Crystal & Symmetry & Method & Bulk modulus [GPa] & measured \\
\hline
LaTiIr$_{2}$Ga & I$\bar{4}$m2, #119 & DFT-r2SCAN & 143 & - \\
SrCa$_{2}$Se$_{3}$ & P$\bar{3}$m1, #164 & r2SCAN+rVV10 & 51 & - \\
Ni$_{4}$Rh$_{3}$B$_{4}$ & Immm, #71 & DFT-r2SCAN & 281 & - \\
Hf$_{8}$C$_{4}$N$_{3}$ & C2/m, #12 & DFT-r2SCAN & 239 & - \\
ScMg$_{2}$Ga & P4/mmm, #123 & DFT-r2SCAN & 60 & - \\
Sr$_{2}$RhSn$_{8}$ & P4/mmm, #123 & DFT-r2SCAN & 56 & - \\
Sr2MgGa & P4/mmm & DFT-r2SCAN & 26 & - \\
ZnGaCr$_{4}$Se$_{8}$ & F$\bar{4}$3m, #216 & DFT-r2SCAN & 69 & - \\
BiCuSCl$_{2}$ & Cmcm, #63 & DFT-r2SCAN & 46 & - \\
wolframite indium orthotantalate & P2/c, #13 & DFT-r2SCAN & 190 & bulk modulus = 179 GPa (wolframite) \\
LaGeBi & Cmcm, #63 & r2SCAN+rVV10 & 64 & - \\
TiV$_{2}$B & Cmcm, #63 & DFT-r2SCAN & 194 & - \\